Crystal	Symmetry	Theory	Shear modulus [GPa]	Young's modulus [GPa]
FeGa	P6/mmm, No. 191	r²SCAN	71	178
Mo₂OsB₂	P4/mbm, No. 127	r²SCAN	141	372
NiPSe	Pbcn, No. 60	r²SCAN	39	94
Y4Sc3S8	I4/mmm	GGA-PBEsol	55	137
CaBi4Ti4O15	Cmc21	r²SCAN	59	146
SrNi₂B₂C	I4/mmm, No. 139	r²SCAN	72	187
Co₂IrPd₆Pt	P4/mmm, No. 123	r²SCAN	75	201
ScWC2	Pnma	r²SCAN	125	317